r2SCAN+U+rVV10 gives Cu2HgI5 (copper mercury iodide) [P1] an electron occupation of the 3d subshell per copper atom of 9.8, an occupied Cu 3d band centre relative to E_F of -2.76 eV, an electron occupation of the 5d subshell per mercury atom of 10, an occupied Hg 5d band centre relative to E_F of -6.66 eV, an electron occupation of the 5p subshell per iodine atom of 5.4 and an occupied I 5p band centre relative to E_F of -2.12 eV.
DFT-r2SCAN gives ScMgIr2Ga2 intermetallic [P-3m1] an electron occupation of the 3d subshell per scandium atom of 1.9, an occupied Sc 3d band centre relative to E_F of -2.54 eV, an electron occupation of the 5d subshell per iridium atom of 8.2, an occupied Ir 5d band centre relative to E_F of -2.86 eV, an electron occupation of the 4s subshell per gallium atom of 1.2 and an occupied Ga 4s band centre relative to E_F of -7.46 eV.
r2SCAN+rVV10 predicts that Ba3 O1 Si1 [C2/m] has an electron occupation of the 5p subshell per barium atom of 5.9, an occupied Ba 5p band centre relative to E_F of -14.02 eV, an electron occupation of the 3p subshell per silicon atom of 3.8, an occupied Si 3p band centre relative to E_F of -1.46 eV, an electron occupation of the 2p subshell per oxygen atom of 5.3 and an occupied O 2p band centre relative to E_F of -3.69 eV.
r2SCAN+U+rVV10 gives CsAgV2Cl8 (cesium silver vanadium chloride) [P-3] an electron occupation of the 5p subshell per cesium atom of 6.0, a Cs 5p-band center vs. VBM (occupied states) of -7.34 eV, an electron occupation of the 4d subshell per silver atom of 9.9, an Ag 4d-band center vs. VBM (occupied states) of -2.08 eV, an electron occupation of the 3d subshell per vanadium atom of 3.4 and a V 3d-band center vs. VBM (occupied states) of -2.25 eV.
DFT-r2SCAN predicts that Mg8Pd2Ag intermetallic [C2/m] has an electron occupation of the 4d subshell per palladium atom of 9.7, an occupied Pd 4d band centre relative to E_F of -3.27 eV, an electron occupation of the 4d subshell per silver atom of 9.9 and an occupied Ag 4d band centre relative to E_F of -5.29 eV.
DFT-r2SCAN gives Eu4Os6O19 [I23] an electron occupation of the 5d subshell per europium atom of 0.9, an occupied Eu 5d band centre relative to E_F of -4.54 eV, an electron occupation of the 4f subshell per europium atom of 6.5, an occupied Eu 4f band centre relative to E_F of -0.82 eV, an electron occupation of the 5d subshell per osmium atom of 5.5 and an occupied Os 5d band centre relative to E_F of -4.90 eV.
DFT-r2SCAN predicts that Ca3CrN4 (calcium chromium nitride) [Pmn2_1] has an electron occupation of the 3d subshell per chromium atom of 4.2, a Cr 3d-band center vs. VBM (occupied states) of -3.20 eV, an electron occupation of the 2p subshell per nitrogen atom of 4.4 and a N 2p-band center vs. VBM (occupied states) of -1.90 eV.
r2SCAN+rVV10 predicts that Cd2SnBr6 (cadmium tin bromide) [C2/m] has an electron occupation of the 4d subshell per cadmium atom of 10, a Cd 4d-band center vs. VBM (occupied states) of -8.19 eV, an electron occupation of the 5s subshell per tin atom of 2.0, a Sn 5s-band center vs. VBM (occupied states) of -5.04 eV, an electron occupation of the 5p subshell per tin atom of 1.5 and an electron occupation of the 4p subshell per bromine atom of 5.5.
r2SCAN+rVV10 predicts that Tl2CdUS4 (thallium cadmium uranium sulfide) [P2/m] has an electron occupation of the 6s subshell per thallium atom of 1.9, a Tl 6s-band center vs. VBM (occupied states) of -5.15 eV, an electron occupation of the 6p subshell per thallium atom of 0.9, an electron occupation of the 4d subshell per cadmium atom of 10, a Cd 4d-band center vs. VBM (occupied states) of -8.91 eV and an electron occupation of the 6d subshell per uranium atom of 2.4.
DFT-r2SCAN predicts that Au4InSn2Bi intermetallic [I4/mmm] has an electron occupation of the 5d subshell per gold atom of 9.6, an occupied Au 5d band centre relative to E_F of -4.78 eV, an electron occupation of the 5s subshell per indium atom of 1.5, an occupied In 5s band centre relative to E_F of -5.16 eV, an electron occupation of the 5p subshell per indium atom of 1.9 and an occupied In 5p band centre relative to E_F of -3.73 eV.
DFT-r2SCAN predicts that Nb12PdAl3 intermetallic [Pmmm] has an electron occupation of the 4d subshell per niobium atom of 4.3, an occupied Nb 4d band centre relative to E_F of -1.93 eV, an electron occupation of the 4d subshell per palladium atom of 9.0, an occupied Pd 4d band centre relative to E_F of -4.20 eV, an electron occupation of the 3p subshell per aluminum atom of 2.2 and an occupied Al 3p band centre relative to E_F of -2.55 eV.
DFT-r2SCAN gives ZrPtSn [F-43m] an electron occupation of the 4d subshell per zirconium atom of 3.0, a Zr 4d-band center vs. VBM (occupied states) of -2.18 eV, an electron occupation of the 5d subshell per platinum atom of 8.9, a Pt 5d-band center vs. VBM (occupied states) of -3.83 eV, an electron occupation of the 5s subshell per tin atom of 1.4 and a Sn 5s-band center vs. VBM (occupied states) of -7.59 eV.
DFT-r2SCAN predicts that Hf3Zr7Ga3Sb3 (hafnium zirconium gallium antimonide) [P-62m] has an electron occupation of the 5d subshell per hafnium atom of 3.1, an occupied Hf 5d band centre relative to E_F of -1.97 eV, an electron occupation of the 4d subshell per zirconium atom of 3.1, an occupied Zr 4d band centre relative to E_F of -1.82 eV, an electron occupation of the 4s subshell per gallium atom of 1.2 and an occupied Ga 4s band centre relative to E_F of -6.58 eV.
r2SCAN+rVV10 predicts that La3Bi2S (lanthanum bismuth sulfide) [P-3m1] has an electron occupation of the 5d subshell per lanthanum atom of 2.0, an electron occupation of the 4f subshell per lanthanum atom of 0.2, an occupied La 4f band centre relative to E_F of -1.77 eV, an electron occupation of the 6s subshell per bismuth atom of 1.6, an occupied Bi 6s band centre relative to E_F of -10.58 eV and an electron occupation of the 6p subshell per bismuth atom of 3.7.
r2SCAN+U gives ZnMnSnO4 [P4122] an electron occupation of the 3d subshell per zinc atom of 9.9, a Zn 3d-band center vs. VBM (occupied states) of -4.68 eV, an electron occupation of the 3d subshell per manganese atom of 5.2, a Mn 3d-band center vs. VBM (occupied states) of -1.99 eV, an electron occupation of the 5s subshell per tin atom of 0.6 and a Sn 5s-band center vs. VBM (occupied states) of -7.05 eV.
DFT-r2SCAN gives RbMgAlS3 (rubidium magnesium aluminum sulfide) [Cmcm] an electron occupation of the 4p subshell per rubidium atom of 6.0, a Rb 4p-band center vs. VBM (occupied states) of -10.26 eV, an electron occupation of the 3p subshell per aluminum atom of 1.7, an electron occupation of the 3p subshell per sulfur atom of 5.1 and a S 3p-band center vs. VBM (occupied states) of -1.82 eV.